First-principles data

crystal  symmetry  method  DOS(E<sub>F</sub>) [per eV per atom]
SrCaAgZn  F-43m, cubic  DFT (r2SCAN)  0.80
BaMg<sub>2</sub>Si<sub>2</sub>  I4/mmm, tetragonal  DFT (r2SCAN)  0.15